According to RPBE ΔSCF on r²SCAN+rVV10 geometries, a surface Ru atom (bonded to 9 Ru, and to C of the adsorbate; 0.1 Å above the adsorbate-free surface's top heavy atom) beside the adsorbed product of the step Cu(acac)2 → Cu(acac)* + acac* on clean Ru(0001) (at a coverage of 0.99/nm²) (remark: its lab check passed, but had no case like this; the product may have lower forms) has a BE(Ru 3d5/2) relative to the Fermi edge with single-line experimental calibration of 279.74 eV and a Ru 3d5/2 core-level shift with respect to the substrate line of -0.25 eV.